First-principles data

Mg5S3SeTe (space group Imm2) by vdW-DF-cx -> atomic volume 25 Å^3/atom
1T-palladium ditelluride by r²SCAN+D3(BJ) (remark: without LO-TO splitting) -> top zone-centre optical mode 182 cm^-1